Simulation summary

Crystal & Symmetry & System & Method & Remark & Result \\
\hline
C$_3$Sc$_4$ & I$\bar{4}$3d & tungsten incorporated on the scandium sublattice, 1-in-16 replacement & PBEsol & doubtful & refractive index at 589 nm 3.912 \\
CaSb & P6$_3$/mmc & - & PBEsol & doubtful & refractive index at 589 nm 1.758; extinction coefficient at 589 nm 0.881 \\
IrPb$_2$Sn$_2$ & Pnc2 & - & LAK & doubtful & refractive index at 589 nm 2.830; extinction coefficient at 589 nm 3.552 \\